## Y/F co-substituted polar orthorhombic HfO<sub>2</sub>, Y at 3.12% of the cation sublattice and F at 1.56% of the anion sublattice, unstressed, disorder represented by a single Hf<sub>31</sub>YO<sub>63</sub>F quasirandom cell
r2SCAN results
remark: not checked against measurements
Hill-averaged bulk modulus: 219 GPa
Hill shear modulus, G<sub>H</sub>: 116 GPa

## monoclinic (P21/c) HfO<sub>2</sub> with La on 12.5% and Si on 6.25% of cation sites and compensating vacancies on 3.12% of O sites, unstressed, disorder represented by a single Hf<sub>26</sub>La<sub>4</sub>Si<sub>2</sub>O<sub>62</sub> quasirandom cell
r2SCAN+rVV10 results
remark: not checked against measurements; a more distorted form of the stress-free monoclinic phase is lower
Hill-averaged bulk modulus: 162 GPa
Hill shear modulus, G<sub>H</sub>: 75 GPa

## Y/Cl co-substituted polar orthorhombic Hf<sub>0.5</sub>Zr<sub>0.5</sub>O<sub>2</sub>, Y at 6.25% of the cation sublattice and Cl at 3.12% of the anion sublattice, unstressed, disorder represented by a single Hf<sub>15</sub>Zr<sub>15</sub>Y<sub>2</sub>O<sub>62</sub>Cl<sub>2</sub> quasirandom cell
LDA results
remark: not checked against measurements
Hill-averaged bulk modulus: 213 GPa
Hill shear modulus, G<sub>H</sub>: 106 GPa

## polar orthorhombic (Pca21) HfO2 with Mg on 6.25% of the cation sites and W on 6.25% of the cation sites, stress-free, one quasi-random Hf28Mg2W2O64 cell
PBEsol results
remark: not checked against measurements
Hill-averaged bulk modulus: 200 GPa
Hill shear modulus, G<sub>H</sub>: 104 GPa